Simulation summary

a collision-limit estimate on PBE0-D3(BJ) predicts that the gas-phase reaction [B(SiH3)3]2 → 2 B(SiH3)3 (remark: not checked against measurements) has a log10 of the upper limit to the high-pressure-limit rate constant (s⁻¹) at 200 °C of -6.3, a log10 of the upper limit to the high-pressure-limit rate constant (s⁻¹) at 300 °C of -1.5 and a log10 of the upper limit to the high-pressure-limit rate constant (s⁻¹) at 400 °C of 1.9.